Within LDA, anatase TiO2:Zr (1 Zr_Ti per 8 f.u.) (space group P-42m, zero stress, ideal anatase axes with a ≤ b) (remark: the same calculation in PBEsol on the r2SCAN+rVV10 structure missed its lab check) is found to have an a-axis high-frequency permittivity ε∞ of 6.58, a clamped-ion permittivity along the b axis of 6.58 and an ε∞ along c of 5.95. rutile TiO2 with 2 Ti replaced by Sc and 1 oxygen vacancy in a supercell of 12 formula units (lowest-energy configuration found, zero stress, space group Pm, axes of the ideal rutile cell with a ≤ b) was studied in PBEsol (remark: the same calculation in PBEsol on the r2SCAN+rVV10 structure missed its lab check; the rutile cell can't hold a distortion that may lower it), where its a-axis high-frequency permittivity ε∞ equals 6.16, its clamped-ion permittivity along the b axis equals 6.16 and its ε∞ along c equals 6.94. Within LDA, rutile TiO2 with 1 Be for Ti and 2 Ta for Ti in 8 formula units (lowest arrangement found, stress-free, space group Cm, the ideal rutile cell's axes a ≤ b) (remark: the same calculation in PBEsol on the r2SCAN+rVV10 structure missed its lab check; the rutile cell is partly reconstructed) is found to have an a-axis high-frequency permittivity ε∞ of 6.03, a clamped-ion permittivity along the b axis of 6.28 and an ε∞ along c of 6.83. perovskite-structured LaAlO3 (biaxially strained (001) film, ε = 0%, space group P-1, pseudo-cubic frame with a ≤ b) was studied in LDA (remark: the same calculation in PBEsol on the r2SCAN+rVV10 structure missed its lab check; its symmetry isn't settled), where its a-axis high-frequency permittivity ε∞ equals 4.77, its clamped-ion permittivity along the b axis equals 4.72 and its ε∞ along c equals 4.78.